First-principles data

Si(110)-H surface, reaction Ge2H6(g) + H* → GeH3* + GeH4(g) (exchange with a surface group; the molecule's Ge atom gives one of its own H atoms to the leaving group, and takes the surface's) at a surface Si atom, 1.25 nm² surface cell; transition-state theory on ωB97M-V//r²SCAN+rVV10 (remark: not checked against measurements; a lower path may exist); log10 of the rate constant of crossing the barrier in s⁻¹ (from the adsorbed state, 800 °C): 5.7